formula	system	method	remark	result
the reaction CHC* + O* → C2* + OH* on Ru(10-15)	-	harmonic transition-state theory on r²SCAN+rVV10//rev-vdW-DF2	the same calculation in rev-vdW-DF2 missed its lab check on barriers; a lower path, on which other bonds change too, may exist	log10 of the forward rate constant in s⁻¹ (200 °C, per site at unit coverages) -9.2; log10 of the forward rate constant in s⁻¹ (300 °C, per site at unit coverages) -5.4; log10 of the forward rate constant in s⁻¹ (400 °C, per site at unit coverages) -2.6; log10 of the backward rate constant in s⁻¹ (300 °C, per site at unit coverages) -3.0
reaction MoHCp(CO)3* + O* → MoH(CO)3* + cyclo[CH(O)CHCHCHCH]* on Mo(110)	-	harmonic transition-state theory on RPBE//rev-vdW-DF2	only an estimate, as no saddle converged	log10 of the forward rate constant in s⁻¹ (200 °C, per site at unit coverages) -24.5; log10 of the forward rate constant in s⁻¹ (300 °C, per site at unit coverages) -17.9; log10 of the forward rate constant in s⁻¹ (400 °C, per site at unit coverages) -13.3; log10 of the backward rate constant in s⁻¹ (300 °C, per site at unit coverages) -3.5
loss of the cyclic CCH2CH2CHCHCH2CH2CH ligand from adsorbed Rh(cyclo-CCH2CH2CHCHCH2CH2CH) to the Rh(211) surface, leaving Rh*	-	harmonic transition-state theory on optB88-vdW//rev-vdW-DF2	the same calculation in rev-vdW-DF2 missed its lab check on barriers; DFT didn't follow the whole path; the saddle is mainly another motion than the bond's breaking	log10 of the forward rate constant in s⁻¹ (200 °C) -2.7; log10 of the forward rate constant in s⁻¹ (300 °C) 0.0; log10 of the forward rate constant in s⁻¹ (400 °C) 1.9; log10 of the backward rate constant in s⁻¹ (300 °C, per site at unit coverages) 1.9
the reaction HCOOH* → COOH* + H* on Ir(111) precovered with 11.6 F per nm²	1.03 nm² cell	harmonic transition-state theory on r²SCAN+rVV10//rev-vdW-DF2	the same calculation in rev-vdW-DF2 missed its lab check on clean surfaces' barriers	log10 of the forward rate constant in s⁻¹ (200 °C) 4.3; log10 of the forward rate constant in s⁻¹ (300 °C) 5.7; log10 of the forward rate constant in s⁻¹ (400 °C) 6.7; log10 of the backward rate constant in s⁻¹ (300 °C, per site at unit coverages) 2.6